the study of a defect (r2SCAN, along one configuration coordinate) predicts that nickel substituting for copper (Ni_Cu) in Cu6Zn3Sn3Se4S8 in Cm has a width of the acceptor-related luminescence band at room temperature of 0.18 eV.
r²SCAN gives the ordered Hg0.5Zn0.5S (01-18) surface in R3m a surface formation energy of 0.3 J/m^2.
an optimally tuned hybrid (PBE-based, with a spin-orbit correction) gives CaSn3S4 in Cm a computed smallest vertical gap minus fundamental gap at the optimally tuned hybrid level of 0.01 eV.
r²SCAN gives RuIr7 in Fm-3m a volumetric mass density of 21.26 g cm⁻³, a decomposition energy ΔEd (compound minus competing phases) of 6 meV per atom, a cohesive energy (E_coh) of 7.05 eV per atom and a density of states at the Fermi level of 0.83 per eV per atom.
r²SCAN predicts that the Zr2Ti3Ge4 (010) surface in Pnma has an E_vac − EF of 4.8 eV.
r²SCAN predicts that Ba3IrIn in Pnma has a volumetric mass density of 5.60 g cm⁻³, a decomposition energy ΔEd (compound minus competing phases) of 106 meV per atom, a cohesive energy (E_coh) of 3.41 eV per atom and a density of states at the Fermi level of 0.83 per eV per atom.
r2SCAN+rVV10 gives the BaHgSe2 (111) surface in Pmc21 (remark: perhaps lowered by a distortion) a surface formation energy of 0.6 J/m^2.
band alignment in G0W0 (on r2SCAN's bands) gives the Cs2PrF5 (101) surface in Pnma (remark: 4f levels left out) an E_vac − E_VBM (G0W0, lowest-energy surface) of 9.41 eV and a depth of the G0W0 conduction band minimum below the vacuum level at the most stable surface of -1.07 eV.
r²SCAN gives an interstitial sodium atom (Na_i) in G-type La2Si2O7 a single-atom sodium binding energy in the host of -1.02 eV, a voltage on addition of one Na atom of -1.02 V, a relaxation volume Ω_rel of an interstitial sodium atom of 5.9 Å^3 and a change in the cell's net magnetic moment due to a single sodium interstitial of 1 μB.
r²SCAN predicts that LiZn4Hf4N8 in P3m1 (nonmagnetic calculation) has a computed band gap Eg of 0.0 eV.
r²SCAN gives Mg2TiRh3 in Cmmm a shear modulus G of 78 GPa and a Young's modulus E of 199 GPa.
r²SCAN gives cubic sodium tungsten bronze Na3W4O12 in Im-3 a computed band gap Eg of 0.0 eV.
r²SCAN gives a neutral vacant zirconium site (Va_Zr) in Zr3SnO8 in P1 a change in total cell magnetization due to one vacancy of 0.00 μB.
derived from HSE06, and from the study of doping limits (r2SCAN+rVV10, against HSE06's band edges) gives LaZnPO in P4/nmm an energy difference between the n-type and p-type doping limits of 1.36 eV.
r²SCAN predicts that Sc2InHf2N3 in P63/mmc has a volumetric mass density of 8.83 g cm⁻³, a cohesive energy (E_coh) of 6.34 eV per atom and a density of states at the Fermi level of 0.394 per eV per atom.
r²SCAN predicts that an interstitial hydrogen atom (H_i) in Sc5TiN6 in C2/m has a single-atom hydrogen binding energy in the host of -1.61 eV, a relaxation volume Ω_rel of an interstitial hydrogen atom of 4.0 Å^3 and a change in the cell's net magnetic moment due to a single hydrogen interstitial of 0.00 μB.
r²SCAN predicts that the ZnAl2GeN4 (010) surface in Pmn21 has a surface formation energy of 2.0 J/m^2.
r2SCAN, against HSE06's band edges gives interstitial As in ZrSi2O6 in C2/c a depth of the donor charge transition level from the CBM of 2.73 eV, an acceptor CTL w.r.t. VBM of 4.66 eV and an energy separation between the deepest defect level and the nearest band edge of 3.33 eV.
the study of adsorption in HSE06+D4 (starting from r2SCAN's structures) predicts that the Ti2GaC MAX phase (10-10) surface in P63/mmc has a HSE06+D4 adsorption energy of chlorine of -2.411 eV.
r²SCAN gives an interstitial sulfur atom (S_i) in Sc4HfN5 in Immm a change in the cell's net magnetic moment due to a single sulfur interstitial of 0.00 μB.
r2SCAN+rVV10 predicts that FeZr3I3 in P21/m has a volumetric mass density of 6.16 g cm⁻³, a decomposition energy ΔEd (compound minus competing phases) of 53 meV per atom, a cohesive energy (E_coh) of 4.55 eV per atom and a density of states at the Fermi level of 0.19 per eV per atom.
r2SCAN+rVV10 gives Ca5Ni9P7 in P-6 an atomic volume of 15 Å^3/atom.
r2SCAN+rVV10 gives Hf10In3Sb3 in P-62m an elongation of the equilibrium crystal shape of 1, a flatness of the Wulff construction of 1.03, a proportion of the equilibrium particle surface occupied by the dominant facet type of 27 %, an area-averaged γ of the equilibrium crystal shape (ECS) of 1.80 J/m^2, a ΔEf (5 nm particle) of -0.128 eV per atom and an equilibrium morphology sphericity of 0.97.
r²SCAN gives Sr4Ta2O9 in P-3c1 a shear modulus G of 42 GPa and a Young's modulus E of 112 GPa.
r²SCAN gives the (112) surface of BaPtSn3 in I4mm an adsorption energy of intact H2O (r²SCAN) of -0.69 eV.
r²SCAN predicts that BaSrInNbO6 in F-43m has a volumetric mass density of 6.27 g cm⁻³, a decomposition energy ΔEd (compound minus competing phases) of 23 meV per atom and a cohesive energy (E_coh) of 5.85 eV per atom.
r²SCAN gives HoRh2Sn in I4/mmm an atomic volume of 18 Å^3/atom.
the study of doping limits (r2SCAN, against HSE06's band edges) gives Ca5Ga2As6 in Pbam a depth of the n-type pinning level below the bottom of the conduction band of -0.34 eV and a p-type doping limit above the VBM of -0.65 eV.
r²SCAN predicts that LiPd2Bi in Fm-3m has a magnetic moment per atom of 0.0 Bohr magnetons per atom.
PBEsol gives the (103) surface of Sc2TiPt3 in P4/mmm a surface formation energy of 1.4 J/m^2.
r²SCAN gives Ca4Ir3O10 in P21/c a shear modulus G of 31 GPa and a Young's modulus E of 85 GPa.
HSE06 gives AgCd2AlO4 in I-42m a computed direct band gap of 1.78 eV and a computed fundamental gap including spin–orbit effects of 1.34 eV.